Simulation summary

According to r²SCAN+SOC, BaAg2Zn2 [Fmmm] has a density of states within about 0.4 eV of the Fermi energy of 0.467 states/eV per atom.
At the r2SCAN meta-GGA level, Co incorporated on the Ru sublattice in PRuY [P-62m] (1 of 9 replaced) shows a ΔE_sub of 0.85 eV.
At the r²SCAN+D3(BJ) level, a neutral Te interstitial in Mo4S4Se3Te [Cm] (24-atom cell, from the pure elements) shows a formation energy E_f of 2.93 eV.
According to PET-OMat-S (machine-learned potential), CoNi2 [I41/amd] has a volume of 10.8 Å^3/atom.